DFT results

PBEsol run on diamond-cubic germanium(001) surface, 5.7 Å layer with hydrogen surface passivation finished: valence band maximum below the vacuum level = 5.10 eV
r2SCAN run on Cs2Rb2Cl3Br (Pmm2), neutral Cl vacancy (next to 2 Br, 4 Cl, 4 Cs and 4 Rb), under +0.8% of biaxial strain in the (100) plane ({110} on the underlying tetragonal axes), 32-atom cell finished: cell spin magnetic moment = 1 μB, maximum local spin moment = 0.019 μB
LDA run on hexagonal BN (boron nitride) (P-6m2, no. 187), nanosheet, 3-layer-thick film finished: conduction-band effective mass = 0.51 m₀
r2SCAN run on cubic Al4CoMn4Ni3Si4 (P-43m, no. 215) finished: formation energy per atom = -0.35 eV atom⁻¹
WC run on trigonal AlAsGa2P2 (P3m1, no. 156), Sn_P center (next to 1 Al and 3 Ga), 25% Sn substitution finished: calculated occupied-unoccupied gap = 0.000 eV
PBE+U run on rutile VO2 (P42/mnm), (001) surface, 5.6 Å film finished: maximum local spin moment = 1.041 μB
PET-OMAD-S (machine-learned potential) run on scheelite-type zirconium germanate(001) surface, 8.0 Å slab finished: surface energy per unit area = 1.06 J/m²
r2SCAN run on CdH2O2, F_O center in a sheet, 1 out of 14 finished: length of lattice vector a = 3.542 Å, z_max − z_min of the atomic positions = 4.564 Å, mean distance between the dopant and the closest atom = 0.949 Å, relative variation of the area per atom = 1.205 %